{"compound": "L12 PtNi₃", "space_group": "Pm3̄m", "system": "iron atom occupying a platinum lattice site (Fe(Pt)), site fraction 1/8", "method": "AM05", "remark": "doubtful: it includes the strain energy of another functional's geometry", "substitutional energy [eV]": 0.11}
{"compound": "chalcopyrite ZnGeP2", "space_group": "I-42d", "system": "Co substituting for Ge, 1 in 8", "method": "DFT (PBEsol)", "substitutional energy [eV]": 1.00}
{"compound": "hexagonal diamond Si", "space_group": "P63/mmc", "system": "Te substituting for Si, 1 in 72", "method": "DFT (LDA)", "remark": "doubtful: it includes the strain energy of another functional's geometry", "substitutional energy [eV]": 1.54}
{"compound": "In₂SnO₅", "space_group": "Cmcm", "system": "gallium atom occupying an indium lattice site (Ga(In)), site fraction 1/8", "method": "PET-MAD-S 1.6 (machine-learned potential)", "substitutional energy [eV]": -0.26}
{"compound": "hafnium disilicide (HfSi₂)", "space_group": "C2/c", "system": "indium atom occupying a hafnium lattice site (In(Hf)), site fraction 1/10", "method": "r2SCAN+rVV10+SOC", "substitutional energy [eV]": 5.05}
{"compound": "Co₂Al₅", "space_group": "P6₃/mmc", "system": "ruthenium atom occupying a cobalt lattice site (Ru(Co)) (12-fold site), site fraction 1/8", "method": "DFT (r2SCAN)", "substitutional energy [eV]": -0.63}
{"compound": "SrBi₂O₆", "space_group": "P3̄1m", "system": "phosphorus atom occupying an oxygen lattice site (P(O)), site fraction 1/18", "method": "SevenNet-l3i5 (machine-learned potential)", "substitutional energy [eV]": 1.51}
{"compound": "Hf₂ZrS₂Se₄", "space_group": "P3m1", "system": "molybdenum atom occupying a zirconium lattice site (Mo(Zr)), site fraction 1/4", "method": "MACE-MPA-0 (machine-learned potential)", "remark": "doubtful: it includes the strain energy of another functional's geometry", "substitutional energy [eV]": 3.32}